[GGA-PBEsol] Sb2Ga2N3As in Cm (remark: doubtful: it includes the strain energy of another functional's geometry): formation energy = 0.1 eV atom⁻¹
[GGA-PBE] TaZrN2 in P3m1: formation energy = -1.0 eV atom⁻¹
[GGA-PBE] Ni2Pt in No. 164: formation energy = 0.0 eV atom⁻¹
[GGA-PBEsol] WTaC2 in No. 166: formation energy = -0.3 eV atom⁻¹
[r2SCAN+rVV10] Nb2PbSrO6 in No. 121 (remark: doubtful: it includes the strain energy of another functional's geometry): formation energy = -2.6 eV atom⁻¹
[MACE-MPA-0+D3(BJ) (machine-learned potential)] Mo2S3Te in No. 44: formation energy = -0.8 eV atom⁻¹
[r²SCAN] SnHfSe4, atomically thin sheet (remark: doubtful: it includes the strain energy of another functional's geometry): formation energy = -0.9 eV atom⁻¹
[PBE+D3(BJ)] SnCuO2 in No. 99: formation energy = -0.8 eV atom⁻¹
[PET-OMAD-S (machine-learned potential)] Mo3TiS8 in No. 187 (remark: doubtful: it includes the strain energy of another functional's geometry): formation energy = -1.0 eV atom⁻¹
[PBE+D3(BJ)] Nb2S3Te in No. 31: formation energy = -1.0 eV atom⁻¹
[GGA-PBEsol] SnGeS2 in No. 1 (remark: doubtful: it includes the strain energy of another functional's geometry): formation energy = -0.4 eV atom⁻¹
[GGA-PBE] Ga7P4As2Sb in No. 8 (remark: doubtful: it includes the strain energy of another functional's geometry): formation energy = -0.3 eV atom⁻¹